optB88-vdW run on TiTeH2 (R-3m), on the lattice of HfTeH2 finished: density of states within about 0.2 eV of the Fermi level = 0.188 states/eV per atom